First-principles data

Within HSE, Mg_Ga-Li_Ga in hexagonal GaN (charge -1, spin 1, about Cs symmetry, nucleus: Ga with 4 N at 1.92 to 1.96 Å, 1.92 Å from the atom with the most spin, mean of 2 alike) (remark: the isotropic part lacks core polarization) is found to have a ⁶⁹Ga A-tensor eigenvalue of least magnitude of -50.8 MHz, an intermediate-magnitude principal value of the ⁶⁹Ga hyperfine tensor of -51.2 MHz and a ⁶⁹Ga principal hyperfine coupling constant (largest in magnitude) of -52.8 MHz.